First-principles data

Formula	Symmetry	System	Theory	Remark	Fermi contact term for ³⁵Cl [MHz]	b(³⁵Cl) (with A∥ = a + 2b) [MHz]
C-type yttrium sesquioxide	-	substitutional chlorine on the oxygen site (Cl_O), charge 0, spin 1/2, about C1 symmetry, nucleus: Cl with 4 Y at 2.53 to 2.75 Å and 1 O at 2.89 Å, part of the defect, 2.64 Å from the atom with the most spin	r2SCAN on HSE06 geometries	the isotropic part lacks core polarization; in a test radical the isotropic part was over 25% off the all-electron value	11.3	0.59
beta-Ga2O3	C2/m	Cl on O's site next to Li on Ga's site, charge +1, spin 1, on the Ga site with 4 O at a mean 1.84 Å and the O site with 3 Ga at a mean 1.91 Å, about Cs symmetry, nucleus: Cl with 1 Li at 2.24 Å and 2 Ga at 2.35 Å, part of the defect, 3.01 Å from the atom with the most spin	DD-PBE0 on HSE06 geometries	the isotropic part lacks core polarization	1.70	1.75